FeSi-type RuSi(001), slab thickness = 4.7 Å
functional: PBEsol
average nearest-neighbor distance: 2.378 Å
film thickness measured between the outermost atomic centers: 3.007 Å
closest atom–atom distance: 2.375 Å

ordered Sc0.5In0.5N(001) (I4_1/amd, #141), slab thickness = 9.1 Å
functional: PBEsol
surface energy: 1.11 J/m²

ordered Si0.5Sn0.5 (P3m1, #156)
functional: r2SCANh
theoretical widest gap in the density of states around E_F: 1.110 eV
theoretical HOMO-LUMO gap: 1.110 eV

ordered In0.5Ga0.5P (Pm, #6), neutral In monovacancy (VIn) (site 2 of 3), 24-atom supercell, elemental reference states
functional: RPBE
remark: doubtful: it includes the strain energy of another functional's geometry
formation energy: 3.09 eV

O1-NiO2 (P-3m1)
functional: PBE+D2
theoretical VBM–CBM gap: 0.64 eV

ordered Hf0.5Zr0.5O2(010) (Pc, #7), slab thickness = 10.5 Å
functional: HSE06@PBE
theoretical min. direct gap: 5.872 eV

Ga3AsSb2(11-20) (P3m1, #156), slab thickness = 8.6 Å
functional: PET-MAD-S 1.6 (machine-learned potential)
surface energy: 0.55 J/m²

CdO (F-43m, #216), Y replacing Cd (YCd), with 12.5% yttrium
functional: PBEsol
lattice parameter along the a axis: 5.092 Å
mean dopant-site bond length (CN = 4): 2.148 Å
change in cell volume per atom: 1.499 %

Ru2CuAl6(100) (C2/m, #12), slab thickness = 12.5 Å
functional: r²SCAN
E_vac − E_F: 3.98 eV

GaAlN2 (P3m1), (11-20) surface, 6.3 Å film
functional: PBE+D4
E_vac − E_VBM: 5.85 eV

MoSSe (Pm, #6)
functional: PBE+D3(BJ)
lattice parameter along the a axis: 5.558 Å
unit-cell parameter b: 3.211 Å
unit-cell edge length c: 12.41 Å
density: 6.205 g/cm³
average nearest-neighbor distance: 2.441 Å
cell angle beta (conventional cell): 90.00 deg

CdS (I-4m2, #119), at a (001) biaxial strain of +2%
functional: PBE
lattice parameter along the a axis: 4.275 Å
unit-cell edge length c: 5.756 Å